monoclinic HfO<sub>2</sub> [P2<sub>1</sub>/c], nearest-neighbor Ba<sub>Hf</sub>–C<sub>O</sub> pair, charge +2, on the O site with 3 Hf at 2.04 to 2.14 Å, atom: Ba with 8 O at 2.36 to 3.18 Å, part of the defect by r2SCAN -> Bader charge of Ba (ground state) 1.57 e
Si<sub>2</sub>CN<sub>4</sub> [Aea2], Zn<sub>Si</sub> defect, with chemical potentials relative to the elements of -0.88 eV for Zn and -2.98 eV for Si by r2SCAN with HSE06 band edges (remark: the host itself is unstable; the chemical potentials are unsure; not checked against measurements) -> formation energy with Fermi level at valence band top (charge -2) 7.46 eV, formation energy with Fermi level in mid gap 1.69 eV
ScAl [Pm-3m], bound S–vacancy pair, with the vacancy on the Al site, by r2SCAN (remark: not checked against measurements) -> log10 of the vacancies per host atom needed to trap half of the S (100 °C) -20.7, log10 of the vacancies per host atom needed to trap half of the S (400 °C) -11.9, log10 of the vacancies per host atom needed to trap half of the S (800 °C) -7.8
rearranged form of amorphous Al2O3 with F, one impact of a neutral 5 eV H atom, incident along the normal, on a line that passes 1.32 Å from F 0.7 Å above the top and 1.45 Å from Al 0.5 Å below the top, slab at 0 K, at the moment of the greatest force on the projectile by r2SCAN (remark: not checked against measurements; one trajectory, not a mean; a learned potential made the glass) -> potential energy (relative to the slab at rest and the projectile far away) 2.60 eV